DFT results

O at an interstitial site near the interface between (11-20)-oriented 4H-SiC and its SiO2 overlayer, 0.0 Å deep in the amorphous SiO2 measured from interface #1, number of Si bonds 3 for charge +2 e and 2 for charge -2 e by HSE (remark: one site in one model; one charge is only metastable; the defect moves or rebonds away from this site; this method missed its lab check; includes rebonding) → vertical level above valence band of 4H-SiC (charge -1 to 0) 0.21 eV, relaxation energy after the vertical transition (charge -1 to 0) 3.32 eV, mass-weighted displacement ΔQ between the charge states (0/-1) 14.9 amu^½ Å